{"compound": "Ni3RhAl4", "space_group": "Im-3m", "method": "LDA (VWN)", "density of states within about 0.4 eV of the Fermi level [states/eV per atom]": 0.497}
{"compound": "A15 Mo3Ge", "space_group": "Pm-3n", "method": "r2SCAN", "density of states within about 0.4 eV of the Fermi level [states/eV per atom]": 0.484}
{"compound": "intermetallic FeAg", "space_group": "#123", "method": "PBE", "density of states within about 0.4 eV of the Fermi level [states/eV per atom]": 0.872, "spin polarisation near the Fermi level [%]": -67.24, "largest spin moment on one atom [μB]": 2.871}
{"compound": "hexagonal close-packed barium", "method": "RPBE", "density of states within about 0.4 eV of the Fermi level [states/eV per atom]": 1.259, "energy relative to the bcc structure [meV/atom]": 166.3}
{"compound": "bcc lithium", "system": "initial symmetry I-43d", "method": "PBEsol", "density of states within about 0.4 eV of the Fermi level [states/eV per atom]": 0.474, "energy relative to the bcc structure [meV/atom]": 0.00}
{"compound": "ε-TiH2", "space_group": "I4/mmm", "method": "PBEsol", "density of states within about 0.4 eV of the Fermi level [states/eV per atom]": 0.388}
{"compound": "intermetallic Nb3Au5", "space_group": "#229", "method": "PBEsol", "density of states within about 0.4 eV of the Fermi level [states/eV per atom]": 1.191, "highest zone-centre vibration of the computed cell [cm⁻¹]": 171.7}
{"compound": "Hf3NbC4 (hafnium niobium carbide)", "space_group": "#221", "method": "PBEsol", "remark": "doubtful", "density of states within about 0.4 eV of the Fermi level [states/eV per atom]": 0.217}
{"compound": "LiMg", "space_group": "Cmme", "system": "2 + 2 superlattice", "method": "PBEsol", "density of states within about 0.4 eV of the Fermi level [states/eV per atom]": 0.399}
{"compound": "intermetallic NbMo", "space_group": "#123", "system": "SL with (m, n) = (3, 3)", "method": "PBEsol", "density of states within about 0.4 eV of the Fermi level [states/eV per atom]": 0.649, "shear modulus (Hill average) [GPa]": 84.42, "Young's modulus (Hill average) [GPa]": 225.5, "Drude plasma energy (mean over directions) [eV]": 7.402, "Drude plasma energy (in the basal plane) [eV]": 7.706, "Drude plasma energy (along c) [eV]": 6.753}
{"compound": "aluminum diboride (AlB2)", "space_group": "#191", "method": "LDA", "density of states within about 0.4 eV of the Fermi level [states/eV per atom]": 0.127}
{"compound": "tungsten (W)", "method": "PBEsol", "density of states within about 0.4 eV of the Fermi level [states/eV per atom]": 0.456, "shear modulus (Hill average) [GPa]": 145.9, "Young's modulus (Hill average) [GPa]": 381.3, "elastic constant C11 [GPa]": 538.8, "elastic constant C12 [GPa]": 223.6, "elastic constant C44 [GPa]": 138.6, "experiment": "shear modulus = 150 GPa (approximate), Young's modulus = 400 GPa (bcc), C11 = 501 GPa (bcc), C12 = 198 GPa (cubic, single crystal, 293 K), C44 = 161 GPa (bcc, single crystal, 298 K)"}
{"compound": "intermetallic BeZn2Cu3", "space_group": "#164", "method": "PBEsol", "density of states within about 0.4 eV of the Fermi level [states/eV per atom]": 0.248, "highest zone-centre vibration of the computed cell [cm⁻¹]": 337.8, "energy of mixing from BeCu and ZnCu in the Pm-3m structure [meV/atom]": 50.18}
{"compound": "ordered Ta0.75Nb0.25C", "space_group": "#221", "method": "PW91", "remark": "doubtful", "density of states within about 0.4 eV of the Fermi level [states/eV per atom]": 0.319}
{"compound": "intermetallic LiAg", "space_group": "#123", "system": "SL with (m, n) = (3, 3)", "method": "PBEsol", "remark": "doubtful", "density of states within about 0.4 eV of the Fermi level [states/eV per atom]": 0.304}
{"compound": "MgSc", "space_group": "R-3m", "method": "PBEsol", "density of states within about 0.4 eV of the Fermi level [states/eV per atom]": 1.114, "shear modulus (Hill average) [GPa]": 28.86, "Young's modulus (Hill average) [GPa]": 73.12, "elastic constant C11 [GPa]": 110.4, "elastic constant C12 [GPa]": 30.86, "elastic constant C13 [GPa]": 15.44}